Li2Mg(CO3)2 [C2/m] | hybrid DFT (HSE06) | theoretical VBM–CBM gap 6.6 eV
Li2PtSe2 [No. 71] | r²SCAN+rVV10 | V/N 21 Å3/atom